First-principles data

aqueous conversion of [Cu(C3H4N2)2(H2O)4]²⁺ (octahedral, doublet, ligand bound by 2 ring N, protonated at ring N ×2) to [Cu(C3H4N2)2(H2O)3]²⁺ (square pyramidal, doublet, ligand bound by 2 ring N, protonated at ring N ×2), balanced by liquid water; ligand, in any protonation state: pyrazole by r2SCAN-D4/SMD//B3LYP-D4 with no outer waters (remark: not checked against measurements) → standard free energy change ΔG° at 25 °C 1.2 kJ mol⁻¹